First-principles data

According to SevenNet-0 (machine-learned potential), ordered Sn<sub>0.5</sub>Si<sub>0.5</sub>O<sub>2</sub> in C2, no. 5 (+3% (100) biaxial strain, out-of-plane dimension fixed) has an energy relative to the unstrained cell of 6.519 meV/atom and a mean in-plane stress, positive in tension of 1.924 GPa.

At the LDA level, ordered Cd<sub>0.5</sub>Zn<sub>0.5</sub>S in P3m1, no. 156 (uniaxial strain ∥ [0001]: -2.4%) shows an energy relative to the unstrained cell of 3.664 meV/atom and a uniaxial stress, positive in tension of -2.240 GPa.

At the LDA level, ordered In<sub>0.75</sub>Ga<sub>0.25</sub>As in R3m, no. 160 ((0001) in-plane biaxial strain of +0.8%) shows an energy relative to the unstrained cell of 1.296 meV/atom and a mean in-plane stress, positive in tension of 1.009 GPa.

At the SevenNet-l3i5 (machine-learned potential) level, Tl<sub>12</sub>NFBr<sub>8</sub> in P4/m, no. 83 (+1.5% shear deformation between [001] and [100]) shows an energy relative to the unstrained cell of 0.135 meV/atom and a shear stress of 0.084 GPa.

According to MACE-MPA-0 (machine-learned potential), HfTi2IrSi4 in Pm (-1.2% biaxial strain in the (001) plane) has an energy relative to the unstrained cell of 2.433 meV/atom and a mean in-plane stress, positive in tension of -2.159 GPa.

According to PBEsol, InNbO<sub>2</sub>Te<sub>2</sub> in P2<sub>1</sub>, no. 4 (uniaxial strain ∥ [001]: -1%) has an energy relative to the unstrained cell of 0.590 meV/atom and a uniaxial stress, positive in tension of -0.754 GPa.

According to RPBE, RbYCr<sub>2</sub>O<sub>6</sub> in P4/mmm, no. 123 (uniaxial strain ∥ [100]: -1.2%) (remark: doubtful: it includes the strain energy of another functional's geometry) has an energy relative to the unstrained cell of 2.612 meV/atom.

At the PBEsol level, a two-dimensional (2D) nanosheet of BiSbSeTe<sub>2</sub> (+1% equibiaxial in-plane strain) shows an energy relative to the unstrained cell of 1.311 meV/atom and a mean in-plane stress, positive in tension of 0.785 N/m.

At the r2SCAN level, YSc<sub>2</sub>N<sub>3</sub> in C2/m, no. 12 ((100) in-plane biaxial strain of +3%) (remark: doubtful) shows an energy relative to the unstrained cell of 29.33 meV/atom.

According to PET-OMat-S (machine-learned potential), Ga<sub>5</sub>AlN<sub>6</sub> in R3, no. 146 ((0001) in-plane biaxial strain of -1.6%) has an energy relative to the unstrained cell of 7.957 meV/atom and a mean in-plane stress, positive in tension of -7.027 GPa.

At the PBEsol level, WSiGe in P3212 (-0.75% uniaxial strain along [0001]) shows an energy relative to the unstrained cell of 0.796 meV/atom and a uniaxial stress, positive in tension of -2.417 GPa.

At the PBEsol level, γ-TaNO ((001) in-plane biaxial strain of +0.8%) shows an energy relative to the unstrained cell of 2.450 meV/atom and a mean in-plane stress, positive in tension of 3.874 GPa.

At the CHGNet 0.3.0 (machine-learned potential) level, a sheet of Ge2NCl (-1% biaxial strain in its plane) (remark: doubtful: it relaxed to a cell whose proportions differ from the given one's by over 8%) shows an energy relative to the unstrained cell of 0.449 meV/atom and a mean in-plane stress, positive in tension of -0.255 N/m.

At the PBE+D3(BJ) level, NbW<sub>3</sub>S<sub>7</sub>Se in Pm, no. 6 ((001) in-plane biaxial strain of -1%) shows an energy relative to the unstrained cell of 3.161 meV/atom and a mean in-plane stress, positive in tension of -2.808 GPa.

According to Stillinger-Weber (force field), Zn2SSe in Cm (+1.8% shear strain between [001] and [010]) has an energy relative to the unstrained cell of 0.848 meV/atom and a shear stress of 0.699 GPa.

At the PET-OMat-S (machine-learned potential) level, TaWN<sub>2</sub> in Pmm2, no. 25 ((100) in-plane biaxial strain of +3%) shows an energy relative to the unstrained cell of 40.46 meV/atom and a mean in-plane stress, positive in tension of 19.47 GPa.

At the PBEsol level, ordered Sn<sub>0.25</sub>Ge<sub>0.5</sub>Si<sub>0.25</sub>O<sub>2</sub> in C2, no. 5 ((100) in-plane biaxial strain of -1.5%) shows an energy relative to the unstrained cell of 1.262 meV/atom and a mean in-plane stress, positive in tension of -0.562 GPa.

According to r2SCAN, TaW<sub>6</sub> in C2/m, no. 12 (-3.6% (001) biaxial strain, out-of-plane dimension fixed) (remark: doubtful) has an energy relative to the unstrained cell of 101.2 meV/atom.

At the PBE+D3(BJ) level, ordered W<sub>0.5</sub>Mo<sub>0.5</sub>SSe in P3m1, no. 156 ((0001) in-plane biaxial strain of +1.5%) shows an energy relative to the unstrained cell of 6.257 meV/atom and a mean in-plane stress, positive in tension of 3.669 GPa.

At the PET-OMat-S (machine-learned potential) level, Pd<sub>3</sub>Ni<sub>4</sub>Ge<sub>4</sub>Si in I4mm, no. 107 ((001) in-plane biaxial strain of +1%) shows an energy relative to the unstrained cell of 1.582 meV/atom and a mean in-plane stress, positive in tension of 1.773 GPa.

At the RPBE level, ordered AlP<sub>0.5</sub>As<sub>0.5</sub> in R3m, no. 160 ((0001) in-plane biaxial strain of +4.5%) shows an energy relative to the unstrained cell of 42.17 meV/atom and a mean in-plane stress, positive in tension of 6.168 GPa.

At the PET-OMAD-S (machine-learned potential) level, Y<sub>3</sub>Sc<sub>2</sub>In<sub>3</sub>N<sub>8</sub> in Cm, no. 8 ((010) in-plane biaxial strain of +3%) shows an energy relative to the unstrained cell of 24.19 meV/atom and a mean in-plane stress, positive in tension of 9.825 GPa.

At the PET-OMat-S (machine-learned potential) level, Ta2NbN3 in Imm2 (+3.6% uniaxial strain along [001], other dimensions held) shows an energy relative to the unstrained cell of 26.48 meV/atom and a uniaxial stress, positive in tension of 20.31 GPa.

According to PET-OMat-S (machine-learned potential), In6GaP5As2 in I4mm (+1.6% biaxial strain in the (001) plane) has an energy relative to the unstrained cell of 4.479 meV/atom and a mean in-plane stress, positive in tension of 2.011 GPa.

At the PBEsol level, lithium bismuthide in P6<sub>3</sub>/mmc, no. 194 (uniaxial strain ∥ [11-20]: +1.6%) shows an energy relative to the unstrained cell of 0.830 meV/atom and a uniaxial stress, positive in tension of 0.995 GPa.

According to WC, Y<sub>3</sub>TlZnP<sub>4</sub> in P-43m, no. 215 ((001) in-plane biaxial strain of -1.6%) has an energy relative to the unstrained cell of 2.874 meV/atom and a mean in-plane stress, positive in tension of -1.023 GPa.

At the SevenNet-0 (machine-learned potential) level, Hf<sub>2</sub>NiCu in Amm2, no. 38 ((001) in-plane biaxial strain of -1%) shows an energy relative to the unstrained cell of 0.899 meV/atom and a mean in-plane stress, positive in tension of -0.892 GPa.

At the GFN1-xTB (tight binding) level, Bi<sub>3</sub>SbTe<sub>6</sub> in Pm, no. 6 ((001) in-plane biaxial strain of +1.5%) shows an energy relative to the unstrained cell of 2.498 meV/atom and a mean in-plane stress, positive in tension of 0.874 GPa.

According to PET-OMat-S (machine-learned potential), TaNbCN in R3m, no. 160 ((11-20) in-plane biaxial strain of +3%) has an energy relative to the unstrained cell of 31.03 meV/atom and a mean in-plane stress, positive in tension of 13.92 GPa.

At the PET-OMat-S (machine-learned potential) level, La<sub>2</sub>Co<sub>3</sub>Cu<sub>3</sub> in Pmmm, no. 47 ((001) in-plane biaxial strain of +1.2%) shows an energy relative to the unstrained cell of 1.841 meV/atom and a mean in-plane stress, positive in tension of 1.512 GPa.

According to PET-OMAD-S (machine-learned potential), Na<sub>3</sub>Ag<sub>2</sub> in P4/mmm, no. 123 (+1.5% shear deformation between [100] and [001]) has an energy relative to the unstrained cell of 0.197 meV/atom and a shear stress of 0.176 GPa.

At the MACE-MPA-0 (machine-learned potential) level, ordered AlP<sub>0.25</sub>As<sub>0.5</sub>Sb<sub>0.25</sub> in Pmm2, no. 25 (uniaxial strain ∥ [001]: +0.5%) shows an energy relative to the unstrained cell of 0.114 meV/atom and a uniaxial stress, positive in tension of 0.308 GPa.